{"compound": "TiN", "space_group": "Fm-3m", "system": "(553) surface, unreconstructed, vicinal to Ti-ended (111), lowest-energy edge termination in PBEsol at midway chemical potentials, whose least coordinated atom is Ti with 3 neighbours, with 0.67 more N atoms per period than the crystal and its terraces would have", "experiment": "TiN (Fm-3m): work function 3.74 eV (approximate value)", "method": "DFT-PBEsol", "remark": "not checked against measurements", "work function Φ [eV]": 4.25}
{"compound": "Au-alloyed Al(111), with a top-layer Au fraction of 0.25", "method": "r2SCAN+rVV10", "remark": "the added element's arrangement is assumed", "work function Φ [eV]": 4.14}
{"compound": "tungsten silicide", "system": "(320) surface plane, (110) vicinal, C11b, non-reconstructed", "method": "r2SCAN+rVV10 on rescaled PBEsol geometries", "remark": "not checked against measurements", "work function Φ [eV]": 4.54}
{"compound": "cubic germanium", "space_group": "Fd-3m, No. 227", "system": "cleavage along a (111) plane doped with Sn at Ge sites, 1 Sn per 4 primitive in-plane unit cells (planar density 1.79 × 10¹⁴ cm⁻²), electrically neutral cell, cleaved between layers initially 2.46 Å apart, Sn on the relaxed fracture surface", "method": "DFT-r2SCAN", "work function Φ (of the face with Sn) [eV]": 4.71}